Simulation summary

Within transition-state theory on HSE06-D3(BJ)//r²SCAN+rVV10, the reaction SiH2Cl2(g) → SiHCl2* + H* (dissociative adsorption) at facing atoms of two dimer rows (bare Si and bare Si) on clean (001) surface of silicon with 2×1 periodicity (2.36 nm² cell) (remark: r2SCAN+rVV10 missed its lab check on barriers; a state with two lone dangling bonds may have a lower, spin-polarized form) is found to have a log10 of the rate constant of crossing the barrier in s⁻¹ (from the adsorbed state, 1000 °C) of 11.8.
Within transition-state theory on r²SCAN+rVV10, the reaction O-H* + HfCl4 → O-HfCl3* + HCl (first ligand exchange) on α-cristobalite SiO2(101) with 2.4 OSiMe3 and 2.4 OH per nm² (1.63 nm² cell) (remark: this method missed its lab check on barriers; the products lie above the transition state) is found to have a log10 of the rate constant of crossing the barrier in s⁻¹ (from the adsorbed state, 400 °C) of 8.6.
Within transition-state theory on RPBE//r²SCAN+rVV10, the reaction H* + H* → H2(g) (recombinative desorption) at neighbouring atoms of two dimers in one row (Si-H and Si-H) on H-terminated Si₀.₅Ge₀.₅(001)-(2×1) at the in-plane lattice parameter of Si (−2.0% strain) (2.36 nm² cell) (remark: r2SCAN+rVV10 missed its lab check on barriers; one random arrangement of the alloy) is found to have a log10 of the rate constant of crossing the barrier in s⁻¹ (400 °C) of -1.7, a log10 of the rate constant of crossing the barrier in s⁻¹ (600 °C) of 2.0, a log10 of the rate constant of crossing the barrier in s⁻¹ (800 °C) of 4.4 and a log10 of the rate constant of crossing the barrier in s⁻¹ (1000 °C) of 6.0.
The reaction H* + H* → H2(g) (recombinative desorption) at neighbouring atoms of two dimers in one row (Ge-H and Ge-H) on otherwise clean Ge(001) surface in its 2×1 reconstruction under +1.5% in-plane strain (2.64 nm² cell) was studied in transition-state theory on rev-vdW-DF2//r²SCAN+rVV10 (remark: r2SCAN+rVV10 missed its lab check on barriers), where its log10 of the rate constant of crossing the barrier in s⁻¹ (300 °C) equals 2.6, its log10 of the rate constant of crossing the barrier in s⁻¹ (400 °C) equals 4.2 and its log10 of the rate constant of crossing the barrier in s⁻¹ (500 °C) equals 5.4.